When Zn3AuPd2 (P4/mmm) (at 2.5 GPa) is calculated with r2SCAN, the density of states within about 0.2 eV of the Fermi level is 0.281 states/eV per atom.
We ran rVV10 on ordered Sn2Te2Se0.5S0.5 (P2/m) (remark: doubtful) and found that its density of states within about 0.2 eV of the Fermi level is 0.548 states/eV per atom.
We ran EV93 on Sr2CuO3 (distrontium copper trioxide) (Immm) (+1.2% biaxial strain in the (001) plane) and found that its density of states within about 0.2 eV of the Fermi level is 0.118 states/eV per atom.
When CuSc2Mg (P4/mmm) is calculated with PBEsol (remark: doubtful: the average over energy may be far from the value at the Fermi level itself, and can even change the other way), the density of states within about 0.2 eV of the Fermi level is 0.863 states/eV per atom and the mean Fermi velocity is 2.839 10⁵ m/s.